* Mg₂MnPd₆(2 0 1) surface [P4₂/mnm]: DFT (r2SCAN) specific surface energy 1.50 J/m^2
* YIrSi(1 0 1) surface [Pnma]: r2SCAN+rVV10 specific surface energy 1.54 J/m^2
* inverse perovskite La₃InO(1 1 1) surface: r2SCAN+rVV10 specific surface energy 1.18 J/m^2
* sulvanite-type Cu3TaSe4 [P-43m], (100) surface: DFT (r2SCAN) specific surface energy 0.45 J/m^2
* Mg2Cd2TeSe3 [C2], (210) surface: r2SCAN+rVV10 specific surface energy 0.51 J/m^2
* Ru₂MoAl(1 1 1) surface [Fm3̄m]: DFT (r2SCAN) specific surface energy 2.47 J/m^2
* HgSn4S8 [R-3m], (0001) surface: r2SCAN+rVV10 specific surface energy 0.12 J/m^2
* SrLaNiTaO₆(0 0 1) surface [Cm]: r2SCAN+U specific surface energy 1.27 J/m^2
* TiZn2Ge [P4/mmm], (111) surface: DFT (r2SCAN) specific surface energy 1.10 J/m^2
* MgHgZn2S4 [I-42m], (103) surface: DFT (r2SCAN) specific surface energy 0.61 J/m^2
* HfTi₃N₂(1 2 0) surface [Amm2]: r2SCAN+rVV10 specific surface energy 2.63 J/m^2
* Rh6CuIn5 [Cmmm], (100) surface: DFT (r2SCAN) specific surface energy 1.49 J/m^2
* RbBi₄Se₇(0 0 1) surface [C2/m]: DFT (r2SCAN) specific surface energy 0.28 J/m^2
* BaGeTeO₆(101̄3) surface [P6̄c2]: r2SCAN+rVV10 specific surface energy 1.12 J/m^2
* ThFeCo4 [P-6m2], (11-20) surface: DFT (r2SCAN) specific surface energy 1.86 J/m^2
* KCdGe [P21/c], (010) surface: DFT (r2SCAN) specific surface energy 0.41 J/m^2
* Y5Si2Te2 [Cmce], (100) surface: DFT (r2SCAN) specific surface energy 0.43 J/m^2
* defect chalcopyrite CdGa₂Te₄(1 1 0) surface: r2SCAN+rVV10 (remark: may be polar) specific surface energy 0.54 J/m^2
* LaPd₂Ge₂(1 0 4) surface [I4/mmm]: DFT (r2SCAN) specific surface energy 1.09 J/m^2
* HgZn₃S₄(2 1 0) surface [Pmn2₁]: r2SCAN+rVV10 specific surface energy 0.54 J/m^2
* Hf₆PtBi₂(112̄1) surface [P6̄2m]: DFT (r2SCAN) specific surface energy 1.53 J/m^2
* BaTl₈(2 0 3̄) surface [I4/mmm]: r2SCAN+rVV10 specific surface energy 0.47 J/m^2
* kotulskite (PdTe), (101̄0)-oriented surface: DFT (LDA) specific surface energy 0.67 J/m^2
* V₂Mo₂O₁₁(0 0 1) surface [P2₁/m]: r2SCAN+U specific surface energy 0.29 J/m^2
* Ba₃PdCd₃(0 0 1) surface [Imm2]: DFT (r2SCAN) specific surface energy 0.29 J/m^2
* Y₂MgGe₂(1 0 1) surface [Cmmm]: DFT (r2SCAN) specific surface energy 1.03 J/m^2
* ZnAu2F8 [P21/c], (011) surface: r2SCAN+rVV10 specific surface energy 0.40 J/m^2
* CeCuGe₂(1 3 1) surface [Cmcm]: DFT (r2SCAN) specific surface energy 0.91 J/m^2
* NiB(0 1 0) surface [Cmcm], no spin: r2SCAN+rVV10 specific surface energy 2.30 J/m^2
* Pd₅Se₄(0 0 1) surface [P2₁/c]: DFT (r2SCAN) specific surface energy 0.57 J/m^2
* MgAg₇Zn₄(0 0 1) surface [P1̄]: DFT (r2SCAN) specific surface energy 0.95 J/m^2
* Hf2SiC [P63/mmc], (10-11) surface: DFT (r2SCAN) specific surface energy 2.09 J/m^2